DFT results

| Formula | Space group | Theory | Theoretical Eg [eV] |
|---|---|---|---|
| ZrTeS4 | C2/m, #12 | r²SCAN+D3(BJ) | 1.07 |
| Pd4Ni | Fmmm, #69 | PBEsol+DMFT | 0.00 |